Simulation summary

At the r2SCAN meta-GGA level, WAlB (Cmcm) shows a mean Bader basin volume (W) of 18.4 Å³, a mean Bader basin volume (Al) of 7.5 Å³ and a mean Bader basin volume (B) of 8.7 Å³.

According to r2SCAN meta-GGA, PrCuSn (P6₃/mmc) has an interband ε2 (0.5 eV) of 9.8, an interband ε2 (0.75 eV) of 17, an interband ε2 (1 eV) of 51, an interband ε2 (1.25 eV) of 28, an interband ε2 (1.5 eV) of 26 and an interband ε2 (2 eV) of 11.

According to r2SCAN+rVV10, CsLaCdSe₃ (Cmcm) has an energy of formation of -1.7 eV per atom.

According to r2SCAN meta-GGA, Hf₂Zr₃In (Pmc2₁) has an interband ε2 (3 eV) of 15 and an interband ε2 (5 eV) of 7.5.